Within r2SCAN ΔSCF, a Zn atom (neighbours O at 1.87, 1.92 and 2.01 Å; H at 1.65 Å; nearest metal Zn at 2.87 Å; 1.65 Å from the defect) at an O vacancy holding two H (charge 0; as two H on metals; the missing O was bonded to 2 In, 1 Ga and 1 Zn; nearest metals Ga at 1.7 Å, Zn at 2.0 Å, In at 2.2 Å, In at 2.6 Å and Zn at 3.3 Å) in amorphous InGaZnO₄ cooled from the melt at 3 K/ps (remark: not checked against measurements; a learned potential made the glass) is found to have a core-level Zn 2p binding-energy shift (relative to its element's mean in the defect-free film) of 0.20 eV.
A Zn atom (neighbours O at 1.93, 1.94, 1.96 and 2.11 Å; nearest metal Ga at 2.89 Å) in In-Ga-Zn oxide (amorphous, 1:1:2 metal atomic ratio) (sample 4, generated by quenching, no defect introduced) was studied in LAK ΔSCF on r2SCAN geometries (remark: not checked against measurements; a learned potential made the glass), where its core-level Zn 2p binding-energy shift (relative to its element's mean in the defect-free film) equals -0.40 eV.
A Zn atom (with a share of the trapped electrons; neighbours O at 1.97, 1.99 and 2.14 Å; nearest metal Zn at 2.54 Å; 1.82 Å from the defect) at an O vacancy (charge 0; the missing O was bonded to 1 In and 3 Zn; nearest metals Zn at 1.4 Å, Zn at 1.8 Å, In at 2.0 Å, Zn at 2.5 Å and Zn at 3.1 Å) in amorphous In-Zn oxide (In:Zn = 1:3) was studied in LAK ΔSCF on r2SCAN geometries (remark: not checked against measurements; a learned potential made the glass; the structure isn't a minimum in HSE06), where its core-level Zn 2p binding-energy shift (relative to its element's mean in the defect-free film) equals -0.05 eV.